compound, symmetry, functional, result
Cu2Li2CsBr6, "P-1, no. 2", r2SCAN+rVV10, volume 26.5 Å³ per atom
UCu2Rb2S4, "C2/m, no. 12", r2SCAN, mean Bader basin volume (Rb) 27.1 Å³; mean Bader basin volume (Cu) 13.2 Å³; mean Bader basin volume (U) 19.4 Å³; mean Bader basin volume (S) 28.2 Å³
BiInRh2Nb2, "I-42d, no. 122", r2SCAN shifted to the HSE06 gap, theoretical onset above band gap 0.31 eV; onset of direct absorption at 10 per μm 1.78 eV; direct absorption at 589 nm 35 per μm; efficiency of an ideal solar cell 0.5 μm thick by direct absorption 25.1 %
GaNb2, "I4/mcm, no. 140", r2SCAN, shear modulus 112 GPa; Young's modulus 278 GPa; Poisson ratio 0.24; density 8.30 g/cm³; hydrostatic bulk modulus 179 GPa; universal anisotropy index 0.19
Mn2Cr, "P63/mmc, no. 194", r2SCAN, "electrons per atom (filled shells, Cr 3d) 5.0; band centre from the Fermi level (filled shells, Cr 3d) -2.10 eV; electrons per atom (filled shells, Mn 3d) 5.7; band centre from the Fermi level (filled shells, Mn 3d) -3.26 eV"
CoFe3, "I4/mmm, no. 139", r2SCAN, elastic constant (C11) 347 GPa; elastic constant (C12) 96.6 GPa; elastic constant (C13) 151 GPa; elastic constant (C33) 302 GPa; elastic constant (C44) 133 GPa; elastic constant (C66) 73.9 GPa
GaFeBi2O6, "P1, no. 1", r2SCAN+U, volume 13.4 Å³ per atom
C15H10F3N5O2, "P-1, no. 2", r2SCAN+rVV10, "electrons per atom (filled shells, C 2p) 2.6; band centre from the valence band top (filled shells, C 2p) -5.35 eV; electrons per atom (filled shells, H 1s) 0.6; band centre from the valence band top (filled shells, H 1s) -6.38 eV; electrons per atom (filled shells, O 2p) 4.4; band centre from the valence band top (filled shells, O 2p) -4.04 eV"